DFT results

With DFT (PBEsol), we obtain for CoNiSc2Zn2 (#51) (1 + 1 superlattice) a ΔHf of -0.4 eV/atom.

Calculations on GdAsO4 (I41/amd) with HISS yield a net magnetic moment μ of 1.2 μB/atom.